α-cristobalite SiO2(101) slab bearing 4.9 single silanols (≡Si-OH) per square nanometer of surface, band of the Si-O stretch of OH bonded to Si (mixed with the motion of the slab's own bonds; the lower in wavenumber of 2 such; one mode per cell) at the reacting site before the step O-HfCl3* + MeNH2 → O-HfCl2(NHMe)* + HCl (earlier: HfCl4 binds at O-H and loses Cl as HCl), cell covering 1.6 square nanometres
functional: rev-vdW-DF2
remark: not checked against measurements
integrated IR absorption intensity per cell, polarised along the surface normal: 41 km/mol

bare Ir(111), band of the rock of CH2 bonded to C and Ir (mixed with the rock of CH3 bonded to C; one mode per cell) at the reacting site after the step ZnEt2 → ZnEt* + Et*, 1.0 nm² cell
functional: PBEsol
remark: not checked against measurements; the product may have lower forms
integrated IR absorption intensity per cell, polarised along the surface normal: 0.0 km/mol

hydroxylated α-Al2O3(0001) surface with 15.3 bridging OH groups per nm², band of the rock of CH3 bonded to Al (mixed with the bend of OH bonded to two Al; the lower in wavenumber of 2 such; one mode per cell) at the reacting site after the step O-SiMe3* + AlMe3 → O-AlMe2* + SiMe4 (earlier: SiMe3(NMe2) binds at O-H and loses NMe2 as HNMe2), cell covering 1.4 square nanometres
functional: PBEsol
remark: not checked against measurements; the product may have lower forms; less sure, as it couples to atoms that were held; rough, from few k-points
IR intensity per cell summed over both in-plane directions: 48 km/mol

bare Mo(110), band of the rock of CH3 bonded to C (mixed with the twist of CH2 bonded to C and three Mo; the lower in wavenumber of 2 such; one mode per cell) at the reacting site before the step Et* + H* → C2H6 (earlier: C2H6 dissociates at a bond to H), 1.1 nm² cell
functional: r²SCAN+rVV10
remark: not checked against measurements
integrated IR absorption intensity per cell, polarised along the surface normal: 0.0 km/mol

hydroxylated bixbyite In2O3(111), with 3.4 bridging OH per nm², band of the O-H stretch of weakly hydrogen-bonded OH bonded to three In (one mode per cell) at the reacting site after the step O-H* + HfCl4 → O-HfCl3* + HCl, 1.8 nm² cell
functional: rev-vdW-DF2
remark: not checked against measurements; noisy force constants; the product may have lower forms
integrated IR absorption intensity per cell, polarised along the surface normal: 89 km/mol

clean Si0.75Ge0.25(001)-2×1, band of the symmetric As-H stretch of AsH2 bonded to Si (one mode per cell) at the reacting site after the step AsH3(g) → AsH2* + H* (at the two atoms of one dimer (bare Si and bare Si)), 2.4 nm² cell
functional: rev-vdW-DF2
remark: not checked against measurements; the product may have lower forms
integrated IR absorption intensity per cell, polarised along the surface normal: 0.1 km/mol

otherwise H-passivated Si(001)-(2×1) surface, band of the bend of GeH bonded to Ge and two Si (2 modes per cell) at the reacting site after the step SbH3(g) → SbH2* + H* (at the two atoms of one dimer (bare Ge and bare Ge)), cell covering 2.4 square nanometres
functional: PBEsol
remark: not checked against measurements; another conformer than in r2SCAN+rVV10; the product may have lower forms
integrated IR absorption intensity per cell, polarised along the surface normal: 0.4 km/mol

(10-10) face of AlN whose topmost Al atoms each carry one NH2 and whose topmost N atoms each carry one H, band of the Al-N stretch of NH2 bonded to Al (one mode per cell) at the reacting site after the step N-H* + Hf(NEtMe)4 → N-Hf(NEtMe)3* + HNEtMe, cell covering 0.9 square nanometres
functional: PBEsol
remark: not checked against measurements; the product may have lower forms; rough, from few k-points
IR intensity per cell summed over both in-plane directions: 12 km/mol

amorphous InGaZnO4 with a surface OH density of 6.9 nm⁻², band of the bend of OH bonded to Ga and In (the highest in wavenumber of 4 such; one mode per cell) at the reacting site before the step O-H* + O-AlCl2* → (O)2AlCl* + HCl (earlier: AlCl3 monomer binds at O-H and loses Cl as HCl), cell covering 1.2 square nanometres
functional: PBEsol
remark: not checked against measurements; one small patch, and a learned potential made the glass; other bonds also changed, which the equation doesn't show; rough, from few k-points
IR intensity per cell summed over both in-plane directions: 100 km/mol

pristine GaN(10-10), band of the Hf-Cl stretch of Cl bonded to Hf (one mode per cell) at the reacting site after the step HfCl4 → HfCl3* + Cl*, cell covering 1.0 square nanometres
functional: rev-vdW-DF2
remark: not checked against measurements; the product may have lower forms; less sure, as it couples to atoms that were held
integrated IR absorption intensity per cell, polarised along the surface normal: 19 km/mol

β-Si3N4(0001) with NH2 and NH coverages of 6.0 and 6.0 nm⁻², band of the symmetric N-H stretch of weakly hydrogen-bonded NH2 bonded to Si (one mode per cell) at the reacting site after the step N-H* + Ru(EtCp)(dmpd) → N-Ru(EtCp)* + Hdmpd (dmpd = 2,4-dimethylpentadienyl), cell covering 1.5 square nanometres
functional: PBEsol
remark: not checked against measurements; the product may have lower forms
integrated IR absorption intensity per cell, polarised along the surface normal: 16 km/mol

bare TiN(100), band of the symmetric Si-C stretch of CH3 bonded to Si (one mode per cell) at the reacting site after the step SiMe3Cl → SiMe3* + Cl*, 1.2 nm² cell
functional: r²SCAN+rVV10
remark: not checked against measurements; the product may have lower forms
integrated IR absorption intensity per cell, polarised along the surface normal: 0.0 km/mol

amorphous HfO2 with 6.7 OH per nm², band of the antisymmetric Hf-O stretch of O bonded to three Hf (mixed with the skeletal bend at Hf bonded to two Cl and four O; Hf-O stretch of O bonded to two Hf; one mode per cell) at the reacting site after the step O-H* + O-HfCl3* → (O)2HfCl2* + HCl (earlier: HfCl4 binds at O-H and loses Cl as HCl), 1.2 nm² cell
functional: PBEsol
remark: not checked against measurements; one small patch, and a learned potential made the glass; the product may have lower forms
integrated IR absorption intensity per cell, polarised along the surface normal: 0.3 km/mol

bare W(110), band of the skeletal bend at C bonded to two C, N and two W (mixed with the skeletal bend at CH bonded to two C and two W; skeletal bend at CH bonded to two C and W; the highest in wavenumber of 3 such; one mode per cell) at the reacting site after the step aniline → NHPh* + H* (aniline dissociates at a bond to H), 1.1 nm² cell
functional: rev-vdW-DF2
remark: not checked against measurements; the product may have lower forms
integrated IR absorption intensity per cell, polarised along the surface normal: 0.1 km/mol

bare monoclinic WO3 (001) slab, band of the Mo-Cl stretch of Cl bonded to Mo (mixed with the W-O stretch of O bonded to Mo and W; one mode per cell) at the reacting site after the step MoO2Cl2 → MoO2Cl* + Cl*, cell covering 1.1 square nanometres
functional: PBEsol
remark: not checked against measurements; the product may have lower forms; rough, from few k-points
IR intensity per cell summed over both in-plane directions: 35 km/mol